First-principles data

With hybrid DFT (HSE06), we obtain for a pair made of Y replacing Ti and Mg replacing Ti (Y_Ti–Mg_Ti) in anatase (titanium dioxide) (energetically preferred configuration in each charge state) (remark: an unsure charge correction; the pair may not be bound; not checked against measurements) a hydrostatic strain-induced shift in formation energy for charge state q = -3 at ΔV/V = +1.5%, with EF at the valence band maximum of -397 meV, an E_form(ε_biax = +2%) − E_form(ε_biax = 0), (001) plane, q = -3, EF = EV of -751 meV and an E_form(ε = +1%) − E_form(ε = 0), uniaxial σ ∥ [100], q = -3, EF = EV, lowest-energy orientation of -151 meV.